Computed values

tin disulfide (SnS2) (R-3m), +1.6% biaxial strain in the (0001) plane, other dimensions held
functional: HSE06+D3(BJ)
lowest zone-center optical phonon frequency (negative if imaginary): 26.46 cm^-1